Simulation summary

[HSE06 hybrid DFT] zinc-blende GaP (space group F-43m), S on P's site next to a vacancy of Ga, charge -1, spin 1/2, about Cs symmetry, nucleus: Ga with 4 P at 2.34 to 2.38 Å, 2.34 Å from the atom with the most spin, mean of 2 alike (remark: the isotropic part lacks core polarization): isotropic ⁶⁹Ga hyperfine coupling a = -38.1 MHz, axial ⁶⁹Ga hyperfine coupling b (A∥ = a + 2b) = 1.16 MHz
[r2SCAN on HSE06 geometries] GaAs, complex of substitutional Te on the As site and a Ga vacancy, charge 0, spin 1, about C3v symmetry, nucleus: Ga with 4 As at 2.45 to 2.46 Å, 4.82 Å from the atom with the most spin, mean of 6 alike (remark: the ground state is unsure; probably depends on the cell's size; the isotropic part lacks core polarization; in a test radical the isotropic part was over 25% off the all-electron value): isotropic ⁶⁹Ga hyperfine coupling a = -5.61 MHz, axial ⁶⁹Ga hyperfine coupling b (A∥ = a + 2b) = 0.20 MHz
[HSE06 hybrid DFT] beta-Ga2O3 (space group No. 12), complex of substitutional C on the O site and substitutional S on the O site, charge +1, spin 1/2, on the O site with 3 Ga at a mean 1.91 Å and the O site with 3 Ga at a mean 1.91 Å, about C1 symmetry, nucleus: Ga with 5 O at 1.92 to 2.02 Å, 2.64 Å from the atom with the most spin (remark: this charge is never the stable one; the isotropic part lacks core polarization): isotropic ⁶⁹Ga hyperfine coupling a = 34.2 MHz, axial ⁶⁹Ga hyperfine coupling b (A∥ = a + 2b) = 7.40 MHz
[DD-PBE0 on HSE06 geometries] GaN, complex of substitutional Fe on the Ga site and a Be interstitial, charge +2, spin 5/2, about Cs symmetry, nucleus: Ga with 4 N at 1.93 to 1.95 Å, 3.2 Å from the atom with the most spin (remark: the isotropic part lacks core polarization): isotropic ⁶⁹Ga hyperfine coupling a = 7.29 MHz, axial ⁶⁹Ga hyperfine coupling b (A∥ = a + 2b) = 1.31 MHz
[DD-PBE0 on HSE06 geometries] Si, complex of a substitutional Ga dopant and a Co interstitial, charge 0, spin 1, about C3v symmetry, nucleus: Ga with 4 Si at 2.35 to 2.45 Å and 1 Co at 2.43 Å, part of the defect, 2.43 Å from the atom with the most spin (remark: the isotropic part lacks core polarization): isotropic ⁶⁹Ga hyperfine coupling a = -4.97 MHz, axial ⁶⁹Ga hyperfine coupling b (A∥ = a + 2b) = -7.14 MHz
[r2SCAN on HSE06 geometries] HfZrO4 (space group Pc), Ga on Hf's site next to interstitial H, polar orthorhombic phase, Hf and Zr in alternate (001) planes, charge +1, spin 1/2, about C1 symmetry, nucleus: Ga with 5 O at 1.92 to 2.01 Å and 1 H at 2.15 Å, part of the defect, 2.5 Å from the atom with the most spin (remark: a lower, rearranged state exists; the isotropic part lacks core polarization; in a test radical the isotropic part was over 25% off the all-electron value): isotropic ⁶⁹Ga hyperfine coupling a = -30.0 MHz, axial ⁶⁹Ga hyperfine coupling b (A∥ = a + 2b) = 0.86 MHz
[PBEsol on HSE06 geometries] 4H-SiC, complex of substitutional Be on the Si site and substitutional Ga on the Si site, 4H polytype, charge 0, spin 1/2, on the hexagonal site of Si and the hexagonal site of Si, about C1 symmetry, nucleus: Ga with 4 C at 1.97 to 2.09 Å, part of the defect, 3.57 Å from the atom with the most spin (remark: not fully relaxed; probably depends on the cell's size; the isotropic part lacks core polarization): isotropic ⁶⁹Ga hyperfine coupling a = -19.8 MHz, axial ⁶⁹Ga hyperfine coupling b (A∥ = a + 2b) = 4.54 MHz
[PBEsol on HSE06 geometries] low quartz (SiO2), complex of substitutional Ga on the Si site and substitutional Ge on the Si site, charge +1, spin 1, about C1 symmetry, nucleus: Ga with 4 O at 1.73 to 1.95 Å, part of the defect, 1.95 Å from the atom with the most spin (remark: not a gapped ground state in this method; the isotropic part lacks core polarization): isotropic ⁶⁹Ga hyperfine coupling a = -64.4 MHz, axial ⁶⁹Ga hyperfine coupling b (A∥ = a + 2b) = 1.23 MHz
[PBEsol on HSE06 geometries] α-Al2O3 (space group R-3c), Ga on Al's site next to Hf on Al's site, charge 0, spin 1/2, about C3 symmetry, nucleus: Ga with 3 O at 1.87 Å, part of the defect and with the most spin (remark: this charge is never the stable one; the isotropic part lacks core polarization): isotropic ⁶⁹Ga hyperfine coupling a = 3916 MHz, axial ⁶⁹Ga hyperfine coupling b (A∥ = a + 2b) = 63.1 MHz
[PBEsol on HSE06 geometries] MgO, complex of substitutional Ga on the Mg site and a H interstitial, charge -1, spin 1/2, about C3v symmetry, nucleus: Ga with 1 H at 1.61 Å, part of the defect and with the most spin (remark: this charge is never the stable one; the isotropic part lacks core polarization): isotropic ⁶⁹Ga hyperfine coupling a = 6057 MHz, axial ⁶⁹Ga hyperfine coupling b (A∥ = a + 2b) = 19.2 MHz